Simulation summary

With r²SCAN, we obtain for a Zn atom (neighbours O at 1.88, 1.88 and 2.00 Å; nearest metal Ga at 3.11 Å; 2.64 Å from the defect) at interstitial H (charge +1; as a hydroxyl; nearest metals Zn at 2.6 Å, In at 2.6 Å, In at 2.7 Å, Ga at 3.4 Å and Ga at 3.4 Å) in amorphous InGaZnO₄ cooled from the melt at 270 K/ps (remark: such values missed their lab check; a learned potential made the glass) a C_Q(⁶⁷Zn) of 44.3 MHz and an EFG tensor asymmetry of 0.70.